Bi1 Cu1 Se1 Te1 in Pmc21 ((100)-plane biaxial strain: +2%) was studied in PET-OMat-S (machine-learned potential), where its V/N equals 29.5 A^3/atom.